Calculated properties

With DFT (r2SCAN), we obtain for Ba2 In1 Pt2 (C2/c) a modulus of rigidity (G) of 22 GPa and a Young's modulus of 59 GPa.
With r2SCAN+rVV10, we obtain for NbTe4 (niobium tetratelluride) (P4/mcc) an elongation of the Wulff shape of 1.56, a flatness of the Wulff polyhedron of 1, a percentage of total facet area from the dominant form in the equilibrium morphology of 36 %, an area-averaged γ of the equilibrium crystal shape (ECS) of 0.33 J m⁻², a formation energy E_f of 5 nm NPs of -0.288 eV/atom and an equilibrium morphology sphericity of 0.93.